Calculations on polar orthorhombic (Pca21) ZrO2 with Y on 12.5% of the cation sites and Mo on 6.25% of the cation sites (stress-free, one quasi-random Zr26Y4Mo2O64 cell, uniform polarization reversal with the polar and spacer layers swapping roles) with DFT (PBEsol) (remark: not checked against measurements) yield a switching barrier of 18.2 meV per formula unit, an energy of the reversed state relative to the start, with the dopants left in place of 4.8 meV per formula unit and a spontaneous polarization (half the charge switched along c) of 47.5 μC/cm².
Calculations on a regular As-As bond with added 2 H near the interface of Al2O3 on As-terminated In0.5Ga0.5As(001) (1.2 Å deep in In0.5Ga0.5As, interface 1, top As-terminated In0.5Ga0.5As(001)/Al2O3 interface) with HISS (remark: one site in one model; not checked against measurements) yield a binding energy (positive if bound) relative to 2 free H atoms (charge +1 before and after) of 4.47 eV, a binding energy (positive if bound) relative to 2 free H atoms (charge 0 before and after) of 4.40 eV and a binding energy (positive if bound) relative to 2 free H atoms (Fermi level at the CBM of In0.5Ga0.5As) of 4.40 eV.
With ωB97M-V without VV10//ωB97X-D3(BJ), we obtain for gaseous Ga(iPr) (name: isopropylgallium) (remark: not checked against measurements) a mean static electronic polarizability of 11.8 Å³.
With HSE06 hybrid DFT, we obtain for W at an interstitial site in orthorhombic ZrO2 in Pca21 (remark: this charge state isn't settled) a distance from the W atom to its nearest neighbour, O (charge +6) of 1.85 Å, a distance from the W atom to its nearest neighbour, O (charge +5) of 1.86 Å, a distance from the W atom to its nearest neighbour, O (charge +4) of 1.93 Å, a distance from the W atom to its nearest neighbour, O (charge +3) of 2.01 Å, a distance from the W atom to its nearest neighbour, O (charge +2) of 2.03 Å and a distance from the W atom to its nearest neighbour, O (charge +1) of 2.08 Å.
Calculations on HfO2 in P21/c (baddeleyite structure, axes a < b < c, β = 100°, in uniaxial strain normal to (100), lateral lattice held) with DFT (PBEsol) yield a true tensile stress (at 1.2% tensile strain) of 4.17 GPa, a true tensile stress (at 3% tensile strain) of 10.4 GPa, a true tensile stress (at 6% tensile strain) of 20.5 GPa and a true tensile stress (at 9% tensile strain) of 28.8 GPa.
With DFT (PBEsol), we obtain for the band of the symmetric N-H stretch of weakly hydrogen-bonded NH2 bonded to Hf and Si (one mode per cell) at the reacting site before the step N-HfCl3* + NH3 → N-HfCl2(NH2)* + HCl (earlier: HfCl4 binds at N-H and loses Cl as HCl) on (0001) surface of β-Si3N4 bearing 6.0 NH2 and 6.0 NH per square nanometer (1.5 nm² supercell) (remark: such values missed their lab check in r2SCAN+rVV10) a harmonic wavenumber of 3331 cm-1.
Calculations on an isolated pair of neutral B and Y atoms (lowest electronic state found, head-on collision, by centre-of-mass energy) with scalar-relativistic ωB97M-V (remark: not checked against measurements) yield a distance of closest approach (at 1 eV) of 1.630 Å, a distance of closest approach (at 3 eV) of 1.494 Å, a distance of closest approach (at 10 eV) of 1.267 Å, a distance of closest approach (at 30 eV) of 1.045 Å, a distance of closest approach (at 100 eV) of 0.803 Å and a distance of closest approach (at 300 eV) of 0.576 Å.
With RPBE//rev-vdW-DF2, we obtain for TaNI2_ad + H_ad → TaNI_ad + HI_ad on TaN(10-11) (ε phase, N-terminated) (remark: only an estimate, as no saddle converged) an activation barrier from the separately adsorbed reactants of 2.41 eV.
Calculations on the etch step (*Ge)(*GeH)(*Si)SiH + H(g) → (*Ge)(*GeH)SiH2 + *Si• (H• breaking the Si-Si back bond) on H-covered Si0.5Ge0.5(100) surface (2×1, 1 H on each dimer atom) (at a site with one Si that starts bonded to H at 1.49, Si at 2.36, Ge at 2.40 and Ge at 2.45 Å, whose 2.36 Å bond breaks, 1.22 nm² cell) with RPBE//r2SCAN+rVV10 (remark: not checked against measurements; one random arrangement of the alloy) yield a reaction energy (from the separated reactants to the product) of -0.91 eV.
Calculations on the AlBr3⁻/AlBr3(py) DEA channel (gas phase, intact pyridine as the neutral fragment) (py: pyridine) with r2SCAN-D4//ωB97X-D3(BJ) (remark: not checked against measurements) yield a thermochemical threshold energy at 0 K of 0.06 eV.
With HSE06 on r2SCAN geometries, we obtain for an O atom (neighbours Ga at 1.83 Å (which has 3 O), In at 2.16 Å (5 O), In at 2.29 Å (5 O); 2.95 Å from the defect) at an O vacancy (charge +1; the missing O was bonded to 3 In and 1 Ga; nearest metals Ga at 1.9 Å, In at 2.3 Å, In at 2.5 Å, In at 2.8 Å and In at 3.5 Å) in amorphous In-Ga-Zn oxide (In:Ga:Zn = 10:1:1) (remark: a learned potential made the glass; this form is never the stable one in HSE06) a net s spin on the atom (in its PAW sphere) of 0.005 electrons and a net p spin on the atom (in its PAW sphere) of 0.060 electrons.
Calculations on Ta_3 cluster on monolayer WS2 (best structure from the search, no reaction with the substrate) with DFT (PBEsol) (remark: the same calculation in r2SCAN+rVV10 missed its lab check; a much lower form may have been missed; rests on an intact structure that is metastable against reacting with the surface) yield an energy to detach one atom as an isolated adatom of 5.18 eV.
Calculations on a free-standing 1.04 nm diameter [110] nanowire of W in Im-3m (24 atoms per repeat) with PBEsol on rescaled r2SCAN geometries yield a density of states at the Fermi level of 0.816 states/(eV atom).
Calculations on the elementary step RuO4* → RuO3* + O* on Si-covered Ru(0001) with 11.8 preadsorbed Si atoms per nm² (1.02 nm² surface supercell) with harmonic transition-state theory on optB88-vdW//rev-vdW-DF2 (remark: the same calculation in rev-vdW-DF2 missed its lab check on clean surfaces' barriers; the layer has a lower arrangement that the search missed; the barrier may be too high, as the path starts above the reactants' lowest state; the saddle has no imaginary mode on a rigid slab; the surface itself rearranges; the layer rearranges into a lower form than its reference; may be too fast, as any rise to the separated fragments isn't counted) yield a log10 of the reaction probability per collision from the gas (300 °C) of 0.0.
With harmonic transition-state theory on rev-vdW-DF2, we obtain for the reaction CHCC* → CH* + C2* on Al-terminated θ-CuAl2(001) (remark: this method missed its lab check on barriers) a log10 of the backward rate constant in s⁻¹ (300 °C, per site at unit coverages) of 1.0.
With RPBE at r2SCAN's lattice, we obtain for a C-on-O substitution adjacent to a C-on-O substitution in corundum (Al2O3) (charge -2, C1 symmetry, local vibrational mode: the highest of 2 found about its light atoms, shared by the defect's C and C) (remark: its lab check passed, but had no case like this) a harmonic wavenumber of 1003 cm-1.
Calculations on a free-standing 1.23 nm thick (111) film of cubic CoSi2 in Fm-3m (atomic layers: 12, termination: Si on Co (both surfaces), as-cut outer layer spacing: 0.77 Å) with r2SCAN meta-GGA yield a density of states at the Fermi level of 0.590 states/(eV atom).
With RPBE, we obtain for interstitial boron at the commensurate interface between C54-phase TiSi2(001) and titanium-terminated TiN(111) (solute density one per 1.38 nm², 7:19 coincidence cell, 4.2° rotation, TiN strained by -3.1% and -3.6%, cell setting with a shortest and c longest) (remark: the same calculation in r2SCAN missed its lab check; an idealized interface, with no sites tried inside the TiN; the host has moments that may be an artifact; the interface was relaxed in a higher electronic state; the conductor would break within itself first) a Rice-Wang change in the work of separation per solute atom (negative if embrittling) (solute on the TiSi2 fracture surface) of 0.11 eV.
Calculations on a Zn atom (neighbours O at 1.83, 1.91 and 2.20 Å; H at 1.65 Å; nearest metal Ga at 2.74 Å; 1.65 Å from the defect) at an O vacancy holding one H (charge +1; as H on metal; the missing O was bonded to 1 In and 3 Zn; nearest metals Zn at 1.8 Å, In at 2.1 Å, Zn at 2.3 Å, Zn at 2.5 Å and Zn at 3.6 Å) in amorphous In-Ga-Zn oxide (In:Ga:Zn = 1:1:2) with r2SCAN meta-GGA (remark: not checked against measurements; a learned potential made the glass; without the cell's charged background, about 0.2 eV higher per unit of positive charge; with the core hole its sign may differ) yield an initial-state Zn 1s binding-energy shift (relative to its element's mean in the defect-free film) of 0.74 eV and an initial-state Zn 1s binding-energy shift (relative to the same atom without the defect) of 0.97 eV.
With HSE06 on r2SCAN geometries, we obtain for an O atom (bonded to 2 In and 1 Ga at 1.83 to 2.15 Å) in amorphous InGaZnO4 (cooled at 3 K/ps) (defect-free, quenched sample 7) (remark: such values missed their lab check; a learned potential made the glass) a quadrupole coupling C_Q of ¹⁷O of 4.86 MHz.
With HSE06 on r2SCAN geometries, we obtain for sp²-bonded a-BN with one extra Ga atom (+1 charge state, average over supercells) (remark: not checked against measurements; the glass is a bond-switching model; may be too low, as a lower state was found) a barrier to migrate 10 Å from its lowest site of 3.14 eV.
With harmonic transition-state theory on r2SCAN+rVV10//rev-vdW-DF2, we obtain for the reaction MoO2Br2* → MoO2Br* + Br* on Si-terminated Mo3Si(110) (remark: the same calculation in rev-vdW-DF2 missed its lab check on barriers; it probably has a faster way to split) a log10 of the forward rate constant in s⁻¹ (200 °C) of 7.2, a log10 of the forward rate constant in s⁻¹ (300 °C) of 8.3, a log10 of the forward rate constant in s⁻¹ (400 °C) of 9.0, a log10 of the backward rate constant in s⁻¹ (300 °C, per site at unit coverages) of 8.3 and a log10 of the reaction probability per collision from the gas (300 °C) of 0.0.
Calculations on NF3/Si(100)-p(2×2), clean surface with buckled dimers (intact molecule, surface coverage 0.85 nm^-2) with r2SCAN+rVV10 (remark: this method missed its lab check; at best metastable, as a reacted form is lower in r2SCAN+rVV10) yield an adsorption energy (negative if bound) of -0.30 eV.
Calculations on the gas-phase dissociative ionization e⁻ + GaMeBr → GaMe⁺ + Br + 2 e⁻ with r2SCAN-D4//ωB97X-D3(BJ) (remark: not checked against measurements) yield a thermochemical threshold energy at 0 K of 10.37 eV.